Calculated properties

## Cs3Ac2NpTe6 (C2/m, No. 12)
r2SCAN+rVV10 results
mean Bader basin volume (Cs): 41.5 Å³
mean Bader basin volume (Ac): 27.9 Å³
mean Bader basin volume (Np): 24.7 Å³
mean Bader basin volume (Te): 53.7 Å³

## Y2Ni4GeSb3 (P-4m2, No. 115)
r2SCAN results
colour CIELAB (L*): 76
colour CIELAB (a*): -1
colour CIELAB (b*): 3
colour CIELAB (C*): 3

## Mg4ZrAg (P4/mmm, No. 123)
r2SCAN results
mean Bader charge (Mg): 1.02 e
mean Bader charge (Zr): -1.72 e
mean Bader charge (Ag): -2.38 e

## Mg2V4O9 (C2/c)
r2SCAN+U results
plasma frequency: 0.42 eV
rms Fermi velocity: 0.77 ×10⁵ m/s
resistivity times mean free path: 228 ×10⁻¹⁶ Ω m²
lowest plasma frequency: 0.24 eV
highest plasma frequency: 0.61 eV
resistivity times mean free path along best axis: 114 ×10⁻¹⁶ Ω m²

## Pd2GaAl8 (C2/m, No. 12)
r2SCAN results
reflectance (450 nm): 72 %
reflectance (550 nm): 69 %
reflectance (633 nm): 68 %
reflectance (650 nm): 68 %

## Pt5AlSn (P4/mmm)
r2SCAN results
unscreened plasma energy of free electrons: 4.39 eV
least unscreened plasma energy over polarisations: 4.13 eV
plasmonic quality −ε1/ε2 at 633 nm: 0.15
sunlight absorbed by an opaque piece: 36 %
daylight through a 10 nm film: 15 %
width of hyperbolic range: 0.00 eV

## Hf6PtSn (Pm-3)
r2SCAN results
states at Fermi level with spin-orbit coupling: 1.00 per eV per atom

## CaMnF5 (C2/c, No. 15)
r2SCAN+U results
mean Bader basin volume (Ca): 11.9 Å³
mean Bader basin volume (Mn): 7.5 Å³
mean Bader basin volume (F): 16.2 Å³